Calculated properties

| crystal | symmetry | case | method | remark | result |
|---|---|---|---|---|---|
| hydrolysis of the Si–Ge bond in the SiGe cluster model Si(GeH3)(OH)2-GeH3 by H2O in aqueous solution | - | model with 3 extra explicit waters, reacting associatively in pure water | ωB97M-V/SMD//B3LYP-D4 | this method missed its lab check; ωB97M-V's barriers for Ge and SiGe are far above those from measured etch rates | Gibbs free energy barrier at 25 °C (largest rise from the reactants or any preceding minimum) 69.8 kJ/mol; log₁₀(k_TST/s⁻¹) per bond (pure H₂O, 25 °C) 0.6 |
| 4H-carborundum | P6_3mc | (Cl_C–N_C) defect complex, 4H polytype, charge +1, spin 1/2, on the hexagonal site of C and the hexagonal site of C, about C1 symmetry, nucleus: C with 4 Si at 1.87 to 1.89 Å, 4.36 Å from the atom with the most spin | r²SCAN on HSE06 geometries | - | spin density integrated over the atom's Voronoi cell 0.013 electrons |
| initially bare WO3(001) (monoclinic phase) + 2.8 HF/nm² adsorbed | - | 1.08 nm² surface cell | r²SCAN+rVV10 | - | vacuum-level shift ΔE_vac from the unmodified surface, with the slab-interior potential as reference 0.12 eV |
| Nb on Pd's site in free-standing monolayer PdSe2 (pentagonal) | - | - | rev-vdW-DF2 | - | charge state with the lowest formation energy at midgap EF 0.00 e |
| Ge(111) with a single hydrogen atom chemisorbed on each first-layer germanium atom | - | etch step (*Ge)GeHF2 + H2O(g) → *GeH + GeHF2(OH)(g) (H2O breaking the last Ge-Ge back bond), 1.25 nm² surface cell | r²SCAN+rVV10 | not checked against measurements | pre-reaction adsorption energy (negative = favorable) -0.34 eV; ΔE (separated reactants → separated products) 0.30 eV; ΔE (separated reactants → adsorbed products) 0.07 eV; desorption energy E_des of the volatile product 0.23 eV |
| Si vacancy near the interface of SiO2 on the polar faces of 4H-SiC (model 3) | - | 3-C, 1-O bonded site 0.6 Å into 4H-SiC from interface 1, Si face (0001) against SiO2 | r²SCAN | one site in one model; a metastable level in HSE06; the defect moves or rebonds away from this site; includes a wider rearrangement of the stack; the same calculation in HSE06 missed its lab check | ε(0/-1) − E_VBM, 4H-SiC 1.82 eV |
| aqueous [Zr(C6H6NO6)(OH)(H2O)3] | - | dodecahedral, singlet, ligand bound by 1 amine N and 3 carboxyl O; ligand, in any protonation state: nitrilotriacetate | B3LYP-D4/C-PCM with 12 explicit outer waters | - | average bond distance between Zr and the carboxyl O of the ligand 2.177 Å; average Zr–N(amine) bond length 2.518 Å; mean Zr–OH bond distance 2.043 Å; mean Zr–O(aqua) distance 2.289 Å; number of hydrogen bonds accepted from the solute by outer-shell water molecules 6; nHB accepted from outer-shell waters 6 |
| bare InP(110) | - | etch step CH2F2(g) → CH2F (on 1 P) + F (on 1 In) (CH2F2 breaking its C-F bond), 1.47 nm² cell | r²SCAN+rVV10 | not checked against measurements | pre-reaction adsorption energy, negative for a bound state -0.42 eV; ΔE_rxn (separated reactants → product) -1.10 eV |
| bare W(110) | - | Al atom (bonded to O and 2 C, and to 2 W of the surface) of intact adsorbed AlMe2(OiPr), coverage 0.88 per nm² | r²SCAN+rVV10 | at best metastable, as a reacted form is lower | bond distance R(Al–O) 1.84 Å; shortest Al–C bond length 1.96 Å; maximum Al–C bond length 2.04 Å; closest Al–W contact distance to the surface 2.77 Å; largest Al(adsorbate)–W(surface) bond distance 2.79 Å; height relative to the topmost heavy atom of the surface before adsorption 2.3 Å |
| As2Se3 with an amorphous structure | - | reaction As-Se + HF → As-F + H-Se of one molecule with one As-Se bond, site selected as typical, As–Se distance 2.4 Å, first shell of 3 Se for the attacked As and 2 As for the leaving Se, As–Se–As = 106° | transition-state theory on r²SCAN+rVV10 | not checked against measurements; a learned potential made the glass; the highest of 2 saddles; a higher saddle may lie on the way; no tunnelling or back reaction | log10(A/s⁻¹) at 25 °C (ZPE term included in A) 13.5; lg k at 400 °C (rate constant k in s⁻¹, reactant molecule already beside the bond) 3.4; log₁₀ of the pseudo-first-order rate constant per bond in s⁻¹, in equilibrium with gas at 1 bar and 400 °C -0.8; log10(A/s⁻¹) at 400 °C (ZPE term included in A) 12.9; lg k at 900 °C (rate constant k in s⁻¹, reactant molecule already beside the bond) 7.3; log₁₀ of the pseudo-first-order rate constant per bond in s⁻¹, in equilibrium with gas at 1 bar and 900 °C 2.2 |
| Al (aluminium) | Fm-3m | Ni diffusing by the vacancy mechanism, substituting for Al, as a complex with a vacant Al site | optB86b-vdW on r²SCAN geometries | not checked against measurements | migration barrier in all three dimensions 0.80 eV; highest saddle-point energy for solute jumps, relative to the most stable solute–vacancy pair 0.80 eV; solute–vacancy binding energy (positive = attractive) -0.06 eV |
| near-interface O interstitial at Al2O3 on GaN(0001) | - | 3.8 Å into amorphous Al2O3 from interface 1 (Ga face, (0001), of GaN against Al2O3), bonded to 2 Al + 1 O at charge 0 and to 3 Al at charge -2 | r²SCAN | one site in one model; the same calculation in HSE06 missed its lab check | defect effective U parameter centered on charge state -1 -0.12 eV |